Computed values

Compound & Space group & Method & Remark & Hole mass (harmonic mean over directions) [m_e] \\
\hline
CdPbSe2 & #156 & PBE & doubtful & 0.611 \\